Within DFT (r2SCAN), ZrTi2Te (Cmcm) (remark: metallic, and in good metals electrons carry most of the heat) is found to have a ratio of bulk modulus to shear modulus of 3.67, a P-wave velocity V_P of 4.88 km/s, a transverse speed of sound of 2.18 km/s, a mean sound velocity v_m of 2.46 km/s, a T_D of 271 K and a minimum lattice thermal conductivity of 0.70 W/mK.

Within r2SCAN + SOC, silicon oxide phosphate (Si5O(PO4)6) (R-3) is found to have a SOC-induced valence-band spin splitting of 0.00 meV, a valence-band spin-splitting constant of 0.00 eV Å, a conduction-electron spin splitting of 0.00 meV and a spin-splitting coefficient α_CB of 0.00 eV Å.

Within DFT (r2SCAN), CrGeON (P4/mmm) is found to have a volume per atom of 10.7 Å^3/atom.

Ag2Al13 (P-1) was studied in DFT (r2SCAN), where its C45 equals -2.2 GPa, its C46 equals -1.5 GPa and its C56 equals 0.8 GPa.

Cu3Al (Pm-3n) was studied in DFT (r2SCAN), where its interband part of Im ε(ω) at a photon energy of 0.5 eV equals 39, its interband part of Im ε(ω) at a photon energy of 0.75 eV equals 48, its interband part of Im ε(ω) at a photon energy of 1 eV equals 18, its interband part of Im ε(ω) at a photon energy of 1.25 eV equals 12, its interband part of Im ε(ω) at a photon energy of 1.5 eV equals 17 and its interband part of Im ε(ω) at a photon energy of 2 eV equals 36.

Within DFT (r2SCAN), Y6PtS5 (C2/m) is found to have a C11 of 151 GPa, a C12 of 43.2 GPa, a C13 of 59.2 GPa, a C22 of 152 GPa, a C23 of 59.6 GPa and a C33 of 136 GPa.

Within DFT (r2SCAN), YPtZn2Al (Imm2) is found to have an Y 4d PDOS at E_F (states/eV/Y atom) of 0.82, a Pt 5d PDOS at E_F (states/eV/Pt atom) of 0.26, a Zn 3d PDOS at E_F (states/eV/Zn atom) of 0.013 and an Al 3p PDOS at E_F (states/eV/Al atom) of 0.54.

Within r2SCAN shifted to the HSE06 gap + SOC, CsKSrI4 (I4mm) is found to have a long-wavelength refractive index of 1.74, an ε_∞ of 3.03, a 589 nm refractive index of 1.79, a long-wavelength birefringence of 0.014, a birefringence at 589 nm of 0.015 and an Abbe number of 22.

Within DFT (r2SCAN), Mo2RhIr (Pmm2) is found to have an absorption cross section per particle volume (C_abs/V) for a small sphere immersed in water, 400 to 700 nm of 6.6 μm²/μm³ and an absorption cross section per particle volume (C_abs/V) for a small sphere immersed in water, 700 to 1350 nm of 4.2 μm²/μm³.

Within DFT (r2SCAN), CaRh6SiAs3 (P-6m2) is found to have a n(As 4p) per atom summed over filled states of 3.5 and an occupied As 4p band centre relative to E_F of -4.75 eV.

Within DFT (r2SCAN), NiPd2Te2 (Ibam) is found to have an unscreened intraband plasma energy of 3.62 eV, a minimum unscreened plasma energy over polarizations of 3.47 eV, a localised surface plasmon Q factor (−ε_1/ε_2) for 633 nm light of 0.26, a solar absorptance α_s (opaque) of 39 %, a visible light transmittance of a 10 nm film of 27 % and an average interband dielectric loss factor ε″ over the 800–2500 nm band of 40.

Within r2SCAN+U, bismuth nickel manganese oxide (Bi2NiMnO6) (C2/c) is found to have an electron band mass of 0.65 m_e.